DFT results

In$_2$STe$_2$ (Imm2) was studied in AFQMC on the volume (with the RPA's size correction and r2SCAN+rVV10's curve), where its B$_0$ (AFQMC) equals 24.2 GPa and its V$_{AFQMC}$ equals 32.35 Å³ per atom. F$_6$Mg$_2$Mn (P$\bar{3}$1m) was studied in r2SCAN+U, where its mean atomic volume equals 11 Å³ per atom. C$_5$V$_6$ (P3$_1$12) was studied in PBEsol+DMFT at 600 K with a fixed double counting, paramagnetic, where its calculated paramagnetic-phase band gap from dynamical mean-field theory equals 0.0 eV, its effective mass enhancement from dynamical mean-field theory equals 1.20, its electronic specific heat coefficient γ per formula unit from dynamical mean-field theory equals 14.8 mJ/(mol K²), its largest equal-time local moment along one axis in DMFT equals 1.74 μ_B and its largest persistent on-site moment along one axis in the paramagnetic DMFT solution equals 0.13 μ_B. In the lab, C5V6 (phase not stated) shows a band gap of 0 eV (metallic, no gap). Within AMSET (on r2SCAN's bands), GaLaSe$_2$ (Pm) is found to have an electron mobility μ$_n$ in the solar cell of 51.0 cm²/Vs and a hole mobility in the cell of 81.7 cm²/Vs. O$_3$ScV (Ibca) was studied in r2SCAN+U (remark: the magnetic order is undecided), where its total magnetic moment per atom equals 0.4 μB/atom. Within spin-polarised G0W0 from r2SCAN, CuCrO4 (Cmcm) is found to have a G0W0 quasiparticle energy of the lowest unoccupied d level measured from E$_C$ (r2SCAN start) of 0.00 eV. Within DFT-r2SCAN, the (312) surface of Mg5Se4S (I-4) is found to have a surface energy γ of 0.6 J/m2. Within r2SCAN+U, TiV2O6 (Cm) is found to have a calculated lowest direct bandgap of 1.20 eV. SrSi6N8 (Imm2) was studied in the RPA on formation and cohesion (on r2SCAN's orbitals), where its RPA cohesive energy equals 5.65 eV atom⁻¹ and its formation energy in the random phase approximation equals -1.22 eV atom⁻¹. MnPd$_5$Zn$_2$ (I4/mmm) was studied in DFT-r2SCAN, where its mean atomic volume equals 14 Å³ per atom. Nb$_5$Ta (Cmmm) was studied in DFT-r2SCAN, where its bulk elastic modulus equals 180 GPa. Within r2SCAN+U, BaFe$_4$MgO$_7$ (Cc) is found to have a total magnetic moment per atom of 0.0 μB/atom. Within DFT-r2SCAN, a (100) slab of Al$_8$Hf$_2$Ni (P4/mmm) (non-spin-polarized) is found to have a surface energy γ of 1.6 J/m2. C$_2$GaV$_3$ (P6$_3$/mmc) was studied in DFT-r2SCAN, where its mass per unit volume equals 6.31 g/cm^3, its decomposition energy ΔE$_d$ (compound minus competing phases) equals -4 meV atom⁻¹, its cohesive energy per atom equals 5.95 eV atom⁻¹ and its Fermi-level density of states equals 0.57 per eV per atom. Fe$_5$Pt$_3$ (Cmmm) was studied in DFT-r2SCAN, where its mean atomic volume equals 14 Å³ per atom. Within DFT-r2SCAN, Fe14AlGe (Cmmm) is found to have a mean atomic volume of 12 Å³ per atom. CsCl-type RuSc was studied in revTPSS, where its total magnetic moment per atom equals 0.0 μB/atom. TiAg3 (P4/nmm) was studied in the RPA on the volume (on r2SCAN's orbitals), where its V$_0$ (RPA) equals 17.08 Å³ per atom. BiCu$_7$O$_{12}$ (Im$\bar{3}$) was studied in r2SCAN+U, where its maximum local magnetic moment equals 0.86 μ_B and its magnetic polarization J equals 0.00 T. Within r2SCAN+rVV10, rock-salt CaTe (Fm-3m) is found to have a mass per unit volume of 4.35 g/cm^3, a decomposition energy ΔE$_d$ (compound minus competing phases) of -998 meV atom⁻¹ and a cohesive energy per atom of 4.29 eV atom⁻¹. When it is measured, the density is 4.33 g/cm³ (B1) and the cohesive energy is 3.43 eV per atom (heats of formation). CdIn$_2$Nd (P4/mmm) was studied in DFT-r2SCAN, where its E$_{form}$ equals -0.5 eV atom⁻¹. Within DFT-r2SCAN, B$_3$Ir (P6$_3$/mmc) is found to have an E$_{form}$ of 0.0 eV atom⁻¹. GeMg$_2$N$_4$Si (Pc) was studied in DFT-HSE06, where its calculated E$_{gap}$ equals 4.9 eV. A (0001) slab of H$_6$Li$_2$O$_6$Sn (P$\bar{3}$1m) was studied in DFT-r2SCAN, where its surface energy γ equals 0.2 J/m2. Within r2SCAN+rVV10, Ca2(O2)F2 (C2/m) is found to have a shear modulus μ of 46 GPa and a Young's modulus of 118 GPa. Within DFT-r2SCAN, AsS$_2$Sc$_3$ (Immm) is found to have a mean atomic volume of 19 Å³ per atom. Within DFT-r2SCAN, NbNiO$_6$Sr$_2$ (Fm$\bar{3}$m) is found to have a bulk elastic modulus of 172 GPa. Within DFT-r2SCAN, IrO$_6$Y$_3$ (R$\bar{3}$) is found to have a total magnetic moment per atom of 0.0 μB/atom. Co$_3$Mn$_4$ (I4/mmm) (double counting: fixed, bands: pbesol, kelvin: 600) was studied in PBEsol+DMFT at 600 K with a fixed double counting, where its magnetic-ion share of the DMFT DOS at the gap edge where that share is smaller (0 if gapless or if a wide band sets the gap) equals 0.00 % and its average long-lived magnetic moment of the Mn atoms from DMFT equals 3.20 μ_B. Within r2SCAN+rVV10, Mg5O4(OH)2 (R-3m) is found to have a calculated E$_{gap}$ of 5.2 eV. Al$_3$CsO$_{21}$Se$_8$ (P$\bar{6}$2c) was studied in r2SCAN+rVV10, where its total magnetic moment per atom equals 0.0 μB/atom. Within DFT-HSE06, AgCl$_6$Cs$_2$Mn (I4/mmm) is found to have a mean atomic volume of 29 Å³ per atom.